First-principles data

Formula & Symmetry & Case & Theory & Remark & Result \\
\hline
Ba$_{3}$TiSn$_{2}$O$_{9}$ & P$\bar{3}$m1 & - & SevenNet-l3i5 (machine-learned potential) & - & shear modulus (Hill average) 92.43 GPa; Young's modulus (Hill average) 229.3 GPa; elastic constant C11 273.0 GPa; elastic constant C12 86.39 GPa; elastic constant C13 82.22 GPa; elastic constant C33 278.4 GPa \\
Fe$_{3}$CoNi$_{2}$ & Pmmm & - & PBEsol & - & lowest optical phonon at the zone centre (negative if imaginary) 92.46 cm⁻¹ \\
Ca$_{2}$SeH$_{2}$ & I4/mmm & - & LDA & doubtful & electron effective mass 0.43 m_e \\
ε-Cu3Sn & Pmmn & - & HSE06 & - & lowest optical phonon at the zone centre (negative if imaginary) 89.10 cm⁻¹ \\
NbWMoC$_{3}$ & Amm2 & - & PET-MAD-S 1.6 (machine-learned potential) & - & formation energy -0.27 eV/atom \\
Cd$_{6}$S$_{4}$SeTe & P3m1 & - & PBEsol & - & elastic constant C44 13.21 GPa; Poisson's ratio (Hill average) 0.370; longitudinal speed of sound in a polycrystal 3.796 km/s; transverse speed of sound in a polycrystal 1.722 km/s; elastic Debye temperature 193.3 K \\
Pb$_{4}$SSe$_{2}$Te & P4mm & - & r2SCAN & - & lowest optical phonon at the zone centre (negative if imaginary) -67.77 cm⁻¹ \\
rubidium hexafluorotantalate (RbTaF$_{6}$) & Fm$\bar{3}$m & +1% strain applied along the [111] axis & vdW-DF-C09 & - & computed smallest direct gap 6.581 eV \\
LaTi$_{3}$ & P$\bar{6}$m2 & - & r2SCAN & - & computed band gap 0.00 eV \\
Rb$_{2}$In$_{2}$PbSn & P4mm & [001], [110] shear strain component = +1.8% & OFR2 & doubtful & density of states within about 0.2 eV of the Fermi level 0.197 states/eV per atom \\
Pb$_{5}$CdS$_{5}$Se & P3m1 & +2% strain applied along the [0001] axis & HISS+SOC & - & computed band gap 0.67 eV \\
Ru$_{2}$RhNiAl$_{4}$ & Pmm2 & -3% strain applied along the [100] axis & r²SCAN+SOC & - & computed band gap 0.00 eV \\